Simulation summary

α-cristobalite SiO2(101) with 4.9 single silanols per nm², band of the symmetric Hf-O stretch of O bonded to two Hf (mixed with the skeletal bend at Hf bonded to three Cl and two O; one mode per cell) at the reacting site after the step Hf-O-H* + HfCl4 → Hf-O-HfCl3* + HCl (earlier: HfCl4 binds at O-H and loses Cl as HCl, then H2O replaces the grafted group's Cl with OH, releasing HCl (three times)), 1.6 nm² cell | r2SCAN+rVV10 (remark: not checked against measurements; the product may have lower forms; less sure, as it couples to atoms that were held) | infrared intensity (per cell, field normal to the surface) 13 km/mol
clean Si(111)-2×2 with adatoms, band of the umbrella of SnH3 bonded to Si (one mode per cell) at the reacting site after the step SnH4(g) → SnH3* + H* (at an adatom and the nearest rest atom (bare Si and bare Si)), 1.5 nm² cell | DFT-PBEsol (remark: not checked against measurements; the product may have lower forms) | infrared intensity (per cell, field normal to the surface) 92 km/mol